Computed values

At the PBE level, NbO4V in I-4m2 (-2.25% uniaxial strain along [001]) shows an average volume per atom of 12 Å³ per atom. According to PBEsol, N4TiZr3 in R-3m has an average volume per atom of 11 Å³ per atom. At the PBEsol level, AlTa in P4/mmm shows an average volume per atom of 16 Å³ per atom. According to PBE, Al7GaN8 in P3m1 (at 1.5 GPa) has an average volume per atom of 11 Å³ per atom. According to PBEsol, C2SiSn in P6_3mc (-1.5% uniaxial strain along [11-20]) has an average volume per atom of 13 Å³ per atom. According to r²SCAN+rVV10, MoBr6 in Im-3m has an average volume per atom of 40 Å³ per atom. According to LDA, Ca2NbO6Sn in P4/mmm has an average volume per atom of 13 Å³ per atom. At the PET-OMAD-S (machine-learned potential) level, In3AlP2As2 in Pmm2 shows an average volume per atom of 25 Å³ per atom.